Relaxed structures from a DFT study of SiC (F-43m); in tension along [221]

They can include metastable forms, forms that only their symmetry keeps from distorting, and reference structures, such as a clean host or a free molecule. Many lattices were held, and may come from another functional.

The crystal (SiC), relaxed in r2SCAN with its tensile strain held at 1% and its other strains free:
{"group": "Cm", "cell": {"a": 5.329, "b": 3.08, "c": 3.108, "beta": 125.32}, "sites": [["C", "2a", 0.2504, 0.5, 0.2507], ["Si", "2a", 0.4996, 0.5, 0.9993]]}

The crystal (SiC), relaxed in r2SCAN with its tensile strain held at 2.5% and its other strains free:
{"group": "Cm", "cell": {"a": 5.322, "b": 3.081, "c": 3.151, "beta": 125.43}, "sites": [["C", "2a", 0.2509, 0.5, 0.2516], ["Si", "2a", 0.4991, 0.5, 0.9984]]}

The crystal (SiC), relaxed in r2SCAN with its tensile strain held at 5% and its other strains free:
{"group": "Cm", "cell": {"a": 5.315, "b": 3.083, "c": 3.224, "beta": 125.66}, "sites": [["C", "2a", 0.2515, 0.5, 0.2524], ["Si", "2a", 0.4985, 0.5, 0.9976]]}

The crystal (SiC), relaxed in r2SCAN with its tensile strain held at 7.5% and its other strains free:
{"group": "Cm", "cell": {"a": 5.31, "b": 3.086, "c": 3.298, "beta": 125.95}, "sites": [["C", "2a", 0.2519, 0.5, 0.2524], ["Si", "2a", 0.4981, 0.5, 0.9976]]}

The crystal (SiC), relaxed in r2SCAN with its tensile strain held at 10% and its other strains free:
{"group": "Cm", "cell": {"a": 5.307, "b": 3.088, "c": 3.372, "beta": 126.27}, "sites": [["C", "2a", 0.2519, 0.5, 0.2516], ["Si", "2a", 0.4981, 0.5, 0.9984]]}

The crystal (SiC), relaxed in r2SCAN with its tensile strain held at 12.5% and its other strains free:
{"group": "Cm", "cell": {"a": 5.307, "b": 3.09, "c": 3.446, "beta": 126.59}, "sites": [["C", "2a", 0.2517, 0.5, 0.2498], ["Si", "2a", 0.4983, 0.5, 0.0002]]}

The crystal (SiC), relaxed in r2SCAN with its tensile strain held at 15% and its other strains free:
{"group": "Cm", "cell": {"a": 5.306, "b": 3.092, "c": 3.519, "beta": 126.86}, "sites": [["C", "2a", 0.2511, 0.5, 0.2467], ["Si", "2a", 0.4989, 0.5, 0.0033]]}

The crystal (SiC), relaxed in r2SCAN with its tensile strain held at 20% and its other strains free:
{"group": "Cm", "cell": {"a": 5.301, "b": 3.094, "c": 3.648, "beta": 126.49}, "sites": [["C", "2a", 0.2468, 0.5, 0.2305], ["Si", "2a", 0.0032, 0, 0.0195]]}

The crystal (SiC), relaxed in r2SCAN with its tensile strain held at 18.75% and its other strains free:
{"group": "Cm", "cell": {"a": 5.302, "b": 3.094, "c": 3.617, "beta": 126.66}, "sites": [["C", "2a", 0.2483, 0.5, 0.2358], ["Si", "2a", 0.0017, 0, 0.0142]]}

The crystal (SiC), relaxed in r2SCAN with its tensile strain held at 17.5% and its other strains free:
{"group": "Cm", "cell": {"a": 5.304, "b": 3.094, "c": 3.585, "beta": 126.77}, "sites": [["C", "2a", 0.2494, 0.5, 0.2401], ["Si", "2a", 0.0006, 0, 0.0099]]}

The crystal (SiC), relaxed in r2SCAN with its tensile strain held at 18.12% and its other strains free:
{"group": "Cm", "cell": {"a": 5.303, "b": 3.094, "c": 3.602, "beta": 126.76}, "sites": [["C", "2a", 0.249, 0.5, 0.2385], ["Si", "2a", 0.001, 0, 0.0115]]}

The crystal (SiC), relaxed in PBEsol with its tensile strain held at 1% and its other strains free:
{"group": "Cm", "cell": {"a": 5.332, "b": 3.083, "c": 3.111, "beta": 125.32}, "sites": [["C", "2a", 0.2505, 0.5, 0.2509], ["Si", "2a", 0.4995, 0.5, 0.9991]]}

The crystal (SiC), relaxed in PBEsol with its tensile strain held at 2.5% and its other strains free:
{"group": "Cm", "cell": {"a": 5.325, "b": 3.084, "c": 3.154, "beta": 125.45}, "sites": [["C", "2a", 0.251, 0.5, 0.2519], ["Si", "2a", 0.499, 0.5, 0.9981]]}

The crystal (SiC), relaxed in PBEsol with its tensile strain held at 5% and its other strains free:
{"group": "Cm", "cell": {"a": 5.313, "b": 3.086, "c": 3.228, "beta": 125.73}, "sites": [["C", "2a", 0.2519, 0.5, 0.2532], ["Si", "2a", 0.4981, 0.5, 0.9968]]}

The crystal (SiC), relaxed in PBEsol with its tensile strain held at 7.5% and its other strains free:
{"group": "Cm", "cell": {"a": 5.308, "b": 3.088, "c": 3.302, "beta": 126.05}, "sites": [["C", "2a", 0.2524, 0.5, 0.2535], ["Si", "2a", 0.4976, 0.5, 0.9965]]}

The crystal (SiC), relaxed in PBEsol with its tensile strain held at 10% and its other strains free:
{"group": "Cm", "cell": {"a": 5.301, "b": 3.09, "c": 3.378, "beta": 126.46}, "sites": [["C", "2a", 0.2528, 0.5, 0.2532], ["Si", "2a", 0.4972, 0.5, 0.9968]]}

The crystal (SiC), relaxed in PBEsol with its tensile strain held at 12.5% and its other strains free:
{"group": "Cm", "cell": {"a": 5.3, "b": 3.094, "c": 3.454, "beta": 126.87}, "sites": [["C", "2a", 0.2529, 0.5, 0.252], ["Si", "2a", 0.4971, 0.5, 0.998]]}

The crystal (SiC), relaxed in PBEsol with its tensile strain held at 15% and its other strains free:
{"group": "Cm", "cell": {"a": 5.296, "b": 3.096, "c": 3.529, "beta": 127.28}, "sites": [["C", "2a", 0.2527, 0.5, 0.2498], ["Si", "2a", 0.4973, 0.5, 0.0002]]}

The crystal (SiC), relaxed in PBEsol with its tensile strain held at 20% and its other strains free:
{"group": "Cm", "cell": {"a": 5.293, "b": 3.1, "c": 3.668, "beta": 127.47}, "sites": [["C", "2a", 0.25, 0.5, 0.2379], ["Si", "2a", 0, 0, 0.0121]]}

The crystal (SiC), relaxed in PBEsol with its tensile strain held at 17.5% and its other strains free:
{"group": "Cm", "cell": {"a": 5.294, "b": 3.098, "c": 3.6, "beta": 127.47}, "sites": [["C", "2a", 0.2517, 0.5, 0.2452], ["Si", "2a", 0.4983, 0.5, 0.0048]]}

The crystal (SiC), relaxed in RPBE with its tensile strain held at 1% and its other strains free:
{"group": "Cm", "cell": {"a": 5.382, "b": 3.111, "c": 3.139, "beta": 125.32}, "sites": [["C", "2a", 0.2504, 0.5, 0.2508], ["Si", "2a", 0.4996, 0.5, 0.9992]]}

The crystal (SiC), relaxed in RPBE with its tensile strain held at 2.5% and its other strains free:
{"group": "Cm", "cell": {"a": 5.376, "b": 3.112, "c": 3.183, "beta": 125.42}, "sites": [["C", "2a", 0.2509, 0.5, 0.2516], ["Si", "2a", 0.4991, 0.5, 0.9984]]}

The crystal (SiC), relaxed in RPBE with its tensile strain held at 5% and its other strains free:
{"group": "Cm", "cell": {"a": 5.367, "b": 3.113, "c": 3.256, "beta": 125.66}, "sites": [["C", "2a", 0.2516, 0.5, 0.2525], ["Si", "2a", 0.4984, 0.5, 0.9975]]}

The crystal (SiC), relaxed in RPBE with its tensile strain held at 7.5% and its other strains free:
{"group": "Cm", "cell": {"a": 5.364, "b": 3.116, "c": 3.33, "beta": 125.93}, "sites": [["C", "2a", 0.2519, 0.5, 0.2525], ["Si", "2a", 0.4981, 0.5, 0.9975]]}

The crystal (SiC), relaxed in RPBE with its tensile strain held at 10% and its other strains free:
{"group": "Cm", "cell": {"a": 5.36, "b": 3.118, "c": 3.405, "beta": 126.26}, "sites": [["C", "2a", 0.252, 0.5, 0.2517], ["Si", "2a", 0.498, 0.5, 0.9983]]}

The crystal (SiC), relaxed in RPBE with its tensile strain held at 12.5% and its other strains free:
{"group": "Cm", "cell": {"a": 5.361, "b": 3.12, "c": 3.48, "beta": 126.54}, "sites": [["C", "2a", 0.2518, 0.5, 0.2499], ["Si", "2a", 0.4982, 0.5, 0.0001]]}

The crystal (SiC), relaxed in RPBE with its tensile strain held at 15% and its other strains free:
{"group": "Cm", "cell": {"a": 5.36, "b": 3.122, "c": 3.553, "beta": 126.8}, "sites": [["C", "2a", 0.2512, 0.5, 0.2468], ["Si", "2a", 0.4988, 0.5, 0.0032]]}

The crystal (SiC), relaxed in RPBE with its tensile strain held at 17.5% and its other strains free:
{"group": "Cm", "cell": {"a": 5.357, "b": 3.123, "c": 3.619, "beta": 126.65}, "sites": [["C", "2a", 0.2495, 0.5, 0.24], ["Si", "2a", 0.0005, 0, 0.01]]}

The crystal (SiC), relaxed in RPBE with its tensile strain held at 20% and its other strains free:
{"group": "Cm", "cell": {"a": 5.357, "b": 3.123, "c": 3.682, "beta": 126.33}, "sites": [["C", "2a", 0.2465, 0.5, 0.2297], ["Si", "2a", 0.0035, 0, 0.0203]]}

The crystal (SiC), relaxed in RPBE with its tensile strain held at 16.25% and its other strains free:
{"group": "Cm", "cell": {"a": 5.358, "b": 3.122, "c": 3.586, "beta": 126.69}, "sites": [["C", "2a", 0.2503, 0.5, 0.2434], ["Si", "2a", 0.4997, 0.5, 0.0066]]}
